Compound	Space group	Case	Theory	Result
Na3VBr6	C2	(100) surface, 13.4 Å film	DFT-r2SCAN	surface energy 0.23 J/m2
HgSb2	I4_1/amd	-	DFT-r2SCAN	volume 27.4 Å³/atom